DFT results

HSE06 run on CuPN2 in I-42d, interstitial Cu (remark: further charges may be stable) finished: (+/-) thermodynamic transition level above the valence band edge = 3.16 eV, (+/-) thermodynamic transition level below the conduction band edge = 0.13 eV
r²SCAN run on Ta₂Ru(103) in I4/mmm, tetragonal, Ta₂Ru termination above Ta₂Ru finished: E_surf = 2.49 J/m²
HSE06 run on CaScS₂F(100) in P4/nmm, tetragonal, CaScS₂F termination above CaScS₂F, from the bulk band edges finished: electron affinity = 5.79 eV
r2SCAN+rVV10 with HSE06 band edges run on BaAl₂Te₄ in P4/nbm, tetragonal, V_{Te}, in the growth limit that most favours this defect (remark: further charges may be stable) finished: ΔH_f (E_F = E_VBM + E_g/2) = 1.80 eV